Simulation summary

Within ωB97M-V//ωB97X-D3(BJ), gaseous Hf(MeCp)Me(OMe) (name: methoxo(methyl)(methylcyclopentadienyl)hafnium) (remark: more diffuse functions might bind the anion more) is found to have a ΔE for anion relaxation from the neutral equilibrium structure of -0.01 eV.